First-principles data

Zr4Ni7Ge6 (space group Im-3m) by LDA => mean density of states in a window of roughly ±0.4 eV centred on EF 0.766 states/eV per atom
ordered Zr0.5Ti1.5CoNiGe2 (space group Pm), pressurized to 3 GPa by LDA => mean density of states in a window of roughly ±0.4 eV centred on EF 0.746 states/eV per atom
CoAuCuBi3 (space group P-3m1) by HLE17 => mean density of states in a window of roughly ±0.4 eV centred on EF 0.620 states/eV per atom
Fe3PtPdNi7 (space group Fmmm), Fmmm ordered phase, 80% dissimilar pairs by r²SCAN => mean density of states in a window of roughly ±0.4 eV centred on EF 0.631 states/eV per atom, near-EF spin polarization -57.01 %, maximum site-projected spin moment 3.344 μB, ΔE relative to the Pmm2 configuration -1.830 meV atom⁻¹
In3TeS2 (space group P-3m1) by HSE06+D3(BJ) => mean density of states in a window of roughly ±0.4 eV centred on EF 0.209 states/eV per atom
BaTa3O8 (space group C2/m), on the lattice of BaV3O8 by HSE => mean density of states in a window of roughly ±0.4 eV centred on EF 0.176 states/eV per atom
Al6PSb5 (space group Pmmm) by WC => mean density of states in a window of roughly ±0.4 eV centred on EF 0.475 states/eV per atom
ordered Mg0.5Cd0.5Zn2Rh4Ge (space group I4/mmm) by optPBE-vdW => mean density of states in a window of roughly ±0.4 eV centred on EF 0.380 states/eV per atom
Cu4SnPbS4Se2 (space group Cm) by LDA => mean density of states in a window of roughly ±0.4 eV centred on EF 0.363 states/eV per atom
Ni2AuCuIn8 (space group P422), [001]–[110] shear strain: +0.75% by LDA => mean density of states in a window of roughly ±0.4 eV centred on EF 0.428 states/eV per atom
VCoNi2Si8 (space group R-3m), pressurized to 6 GPa by MS-PBEl => mean density of states in a window of roughly ±0.4 eV centred on EF 0.309 states/eV per atom
Cu6SiO8 (space group Fm-3m), pressurized to 6 GPa by r²SCAN => mean density of states in a window of roughly ±0.4 eV centred on EF 0.415 states/eV per atom
TiVSn2S8 (space group P2/m), +2% biaxial strain in the (001) plane by rev-vdW-DF2 => mean density of states in a window of roughly ±0.4 eV centred on EF 0.399 states/eV per atom, near-EF spin polarization 33.32 %, maximum site-projected spin moment 0.675 μB, energy relative to the unstrained structure 3.825 meV atom⁻¹, average of the two in-plane principal stresses (tension taken as positive) 1.550 GPa
HfSnTe4 (space group P-3m1), at 8 GPa by r2SCAN+D3(BJ) => mean density of states in a window of roughly ±0.4 eV centred on EF 0.334 states/eV per atom
orthorhombic perovskite CaVO3, pressurized to 2 GPa by r²SCAN => mean density of states in a window of roughly ±0.4 eV centred on EF 0.364 states/eV per atom, near-EF spin polarization 91.07 %, maximum site-projected spin moment 1.018 μB
Sc4SbS2 (space group Cmcm), -4.5% biaxial strain in the (001) plane by r2SCAN+SOC => mean density of states in a window of roughly ±0.4 eV centred on EF 0.522 states/eV per atom
Ag2CuAu9 (space group C2/m), (100) plane strained biaxially by +0.75% by HSE => mean density of states in a window of roughly ±0.4 eV centred on EF 0.222 states/eV per atom, energy relative to the unstrained structure 1.137 meV atom⁻¹, average of the two in-plane principal stresses (tension taken as positive) 1.367 GPa
Mn2Ni3AlS8 (space group R-3m) by HSE => mean density of states in a window of roughly ±0.4 eV centred on EF 0.295 states/eV per atom, near-EF spin polarization -64.31 %, maximum site-projected spin moment 4.351 μB
HfRhP (space group Pnma) by WC => mean density of states in a window of roughly ±0.4 eV centred on EF 0.228 states/eV per atom
Mo6Ru7 (space group R-3m), at the lattice parameters of Mo6Co7 by HLE17 => mean density of states in a window of roughly ±0.4 eV centred on EF 1.021 states/eV per atom
Sr2NiO2Br2 (space group I4/mmm), spins alternating (001) planes by r2SCAN+D3(BJ) => mean density of states in a window of roughly ±0.4 eV centred on EF 0.250 states/eV per atom, maximum site-projected spin moment 1.096 μB
Si3C2Sn (space group P3m1) by r²SCAN => mean density of states in a window of roughly ±0.4 eV centred on EF 0.106 states/eV per atom
MnCu2Zn (space group P4/mmm), (001) plane strained biaxially by -1.5% by r²SCAN => mean density of states in a window of roughly ±0.4 eV centred on EF 0.473 states/eV per atom, maximum site-projected spin moment 3.698 μB
BaHg2 (space group C2/c), at the lattice parameters of BaZn2 by HSE => mean density of states in a window of roughly ±0.4 eV centred on EF 0.462 states/eV per atom